Simulation summary

Within HSE06 hybrid DFT, MgHg₃S₄ [P-43m] is found to have a magnetic moment per atom of 0.00 μ_B/atom. Within r2SCAN meta-GGA, Lu₁₇PtAl₆O₃₆ [P1] (remark: the magnetic order is undecided) is found to have a magnetic moment per atom of 0.02 μ_B/atom. Within r²SCANh, Ti₇Si(CO₃)₁₆ [P-1] is found to have a magnetic moment per atom of 0.00 μ_B/atom. Within r²SCAN+rVV10, Zn(IO3)2·2H2O [P-1] is found to have a magnetic moment per atom of 0.00 μ_B/atom.